Formula  Symmetry  Case  Theory  Remark  Formation energy from the elements [eV per atom]
CdO6Zn5  Cm  -  r²SCAN  -  -1.56
HfPTe  Immm  -  r²SCAN  -  -0.96
Pd3Ta2  I4/mmm  -  TM  doubtful: it includes the strain energy of another functional's geometry  -0.30
Al5Pd2Zr  I4/mmm  -  r²SCAN+D3(BJ)-ATM  -  -0.74
Mn2Fe4MgZnN2  I4/mmm  -  GGA-PBEsol  -  -0.22
Hf2RuSi2  P4/mbm  -  TM  doubtful: it includes the strain energy of another functional's geometry  -1.00
AlTe2Y6  P-62m  -  PET-OMat-S (machine-learned potential)  -  -0.71
CFe2PSc  Cmcm  -  r²SCAN  -  -0.60
Ge2C  I-4m2  -  optPBE-vdW  doubtful: it includes the strain energy of another functional's geometry  0.54
Se10Sn2TaTi2  C2/m  isolated sheet, 1L  r²SCAN+D3(BJ)-ATM  -  -0.77
AuAgBiSe3  P21/m  -  PET-OMAD-S (machine-learned potential)  -  -0.12
AlGa6In5Zn4  C2/m  -  GGA-PBEsol  -  0.09
1T-TiSSe  P3m1  sheet, 1 layer  PET-OMAD-S (machine-learned potential)  doubtful: it includes the strain energy of another functional's geometry  -1.24
Ag2HgSI2  Cmc21  -  HSE06  doubtful: it includes the strain energy of another functional's geometry  -0.40
RbVN2  I-42d  -  MACE-MPA-0 (machine-learned potential)  -  -0.79
Mg2Zr6Co3Ru5  Pm  -  SOGGA  doubtful: it includes the strain energy of another functional's geometry  -0.39